Calculated properties

Within PBE+D3(BJ), ordered Sr₀.₂₅Ca₀.₇₅Si₂ [C222, orthorhombic] (remark: doubtful: it includes the strain energy of another functional's geometry) is found to have a ΔE_mix vs. I41/amd SrSi₂ and I41/amd CaSi₂ of 5.027 meV atom⁻¹.